{"formula": "CdZn₂STe₂", "sg": "I-4m2, No. 119", "case": "+3% strain applied along the [001] axis", "xc": "DFT-HSE06", "calculated direct gap Eg,dir [eV]": 1.570, "strain energy [meV/atom]": 3.047, "stress along the uniaxial loading direction (positive for tension) [GPa]": 1.222}
{"formula": "YCuSnSe2S", "sg": "Cc", "case": "-1.2% biaxial strain in the (100) plane", "xc": "GW (G0W0 from r²SCAN)", "calculated electronic band gap [eV]": 1.81}
{"formula": "Zr₃S₄Se₂", "sg": "C2/m, No. 12", "xc": "r²SCAN+rVV10", "remark": "doubtful: it includes the strain energy of another functional's geometry", "heat of formation [eV per atom]": -1.76}
{"formula": "CdHgZn2Se4", "sg": "R3m", "xc": "DFT-r2SCAN", "remark": "without LO-TO splitting", "highest-frequency Γ mode without LO–TO splitting [cm⁻¹]": 224}
{"formula": "MgZn₂Se₃", "sg": "I-4m2, No. 119", "case": "biaxially strained by -3% in the (001) plane, cell otherwise fixed", "xc": "GLLB-SC", "calculated direct gap Eg,dir [eV]": 3.225}
{"formula": "MgCd₂S₃", "sg": "I-4m2, No. 119", "case": "+0.5% strain applied along the [001] axis", "xc": "vdW-DF-C09", "calculated direct gap Eg,dir [eV]": 1.802}
{"formula": "Cd₂SeTe", "sg": "Pmmn, No. 59", "xc": "DFT (LDA)", "remark": "doubtful: it includes the strain energy of another functional's geometry", "heat of formation [eV per atom]": -0.29}
{"formula": "SrLa₂S₂F₄", "sg": "I4/mmm, No. 139", "case": "biaxially strained by +1% in the (001) plane, cell otherwise fixed", "xc": "DFT-HSE06", "remark": "without LO-TO splitting", "highest-frequency Γ mode without LO–TO splitting [cm⁻¹]": 369}
{"formula": "Be2SSe", "sg": "I-42d", "xc": "DFT-PBEsol", "heat of formation [eV per atom]": -0.94}
{"formula": "Hf₃Sb", "sg": "Pm-3n, No. 223", "case": "constrained to the Ti₃Sb lattice", "xc": "DFT-HSE06", "remark": "without LO-TO splitting", "highest-frequency Γ mode without LO–TO splitting [cm⁻¹]": 228}
{"formula": "Ca₃ZnAl₃Ga₂", "sg": "P-62m, No. 189", "xc": "r²SCAN+D3(BJ)", "remark": "doubtful: it includes the strain energy of another functional's geometry", "heat of formation [eV per atom]": -0.41}
{"formula": "Ti₂AgPdGa₂", "sg": "P-6m2, No. 187", "case": "under 12 GPa pressure", "xc": "PET-OMAD-S (machine-learned potential)", "remark": "without LO-TO splitting", "highest-frequency Γ mode without LO–TO splitting [cm⁻¹]": 304}